## polar orthorhombic (Pca21) Hf<sub>0.5</sub>Zr<sub>0.5</sub>O<sub>2</sub> with Ce on 6.25% of the cation sites, film constrained in plane to the (111) net of the polar phase, biaxially strained by 0%, own lowest-energy orientation, alloy modeled by one Hf<sub>15</sub>Zr<sub>15</sub>Ce<sub>2</sub>O<sub>64</sub> SQS
DFT-r2SCAN results
remark: not checked against measurements
calculated band gap (counting any defect levels): 2.33 eV

## the reaction Ni(CO)2* → Ni(CO)* + CO* on Ni/Si-terminated NiSi(010) (axes b < a < c)
rev-vdW-DF2 results
remark: this method missed its lab check
intrinsic activation energy of the surface step, from the adsorbed reactant: 0.04 eV

## a-SiC:H with 42 at.% H (modeled as Si<sub>40</sub>C<sub>44</sub>H<sub>60</sub>), one Cl2 molecule, guest in the most stable position of one cell, its centre 2.17 Å from the nearest atom of the empty glass, nearest guest–host pair Cl–H at 1.90 Å
r2SCAN+rVV10 results
remark: not checked against measurements; the glass is a bond-switching model; for the intact gas, which may also react with the glass
solution energy E<sub>sol</sub> (gas-phase reference, negative = bound): -0.26 eV
zero-point correction to the dissolution energy: 0.03 eV

## AlAs (aluminium arsenide) in F-43m, stretched along [100], otherwise unconstrained
DFT-r2SCAN results
Cauchy stress at 15% tensile strain: 14.6 GPa
Cauchy stress at 17.5% tensile strain: 17.0 GPa
Cauchy stress at 20% tensile strain: 19.3 GPa
Cauchy stress at 22.5% tensile strain: 21.4 GPa
Cauchy stress at 25% tensile strain: 23.3 GPa
Cauchy stress at 27.5% tensile strain: 24.7 GPa

## clean Ru(0001), reaction [C4H9S]* + HfCp(NMe2)3 → NMe2* + [C4H9S]Hf(C5H5)(NMe2)2 (HfCp(NMe2)3 = (cyclopentadienyl)tris(dimethylamido)hafnium) at a full inhibitor layer of butanethiol (bound by BuSH → C4H9S* + ½ H2; 5.7 per nm²), 1.57 nm² surface unit cell, gas-phase pressure of 10 Pa
transition-state theory on r2SCAN+rVV10 results
remark: not checked against measurements; a structure isn't fully relaxed; a surface atom is drawn up, over an unknown barrier; an inhibitor lifts off the surface, over an unknown barrier; from a constrained structure, not a true saddle; with estimated vibrations
log10 of the pre-exponential factor for the reaction from the adsorbed state in s⁻¹ at 250 °C: 8.4
log10 of the rate constant from the adsorbed state in s⁻¹ at 250 °C: -51.6

## gaseous (benzene)(1,3-cyclohexadiene)ruthenium (Ru(C6H6)(chd)), C atom (bonded to H, 2 C and Ru; C-C 1.41 to 1.42 Å, C-Ru 2.24 Å; one of 6 alike), isolated molecular species
PBEsol ΔSCF on r2SCAN+rVV10 geometries results
remark: its lab check passed, but lacked some of these elements
C 1s BE (vs. E<sub>vac</sub>, one-point calibration to experiment): 290.36 eV
carbon 1s core-electron binding energy shift (ΔCEBE) from C bonded to 4 H in gaseous CH<sub>4</sub>: -0.48 eV

## Si (elemental silicon), Pt–F defect pair (Pt<sub>Si</sub>–F<sub>i</sub>), charge state 0, C1 symmetry, close to Cs
PBEsol at r2SCAN's lattice results
shortest F–Si bond length at the defect (64-site supercell, single k-point): 1.736 Å

## clean (100) surface of TiN, reaction W(CO)6 → W(CO)5* + CO*, surface cell area 1.16 nm²
rev-vdW-DF2//r2SCAN+rVV10 results
remark: not checked against measurements
reaction energy from the separated reactants to the adsorbed products: -1.14 eV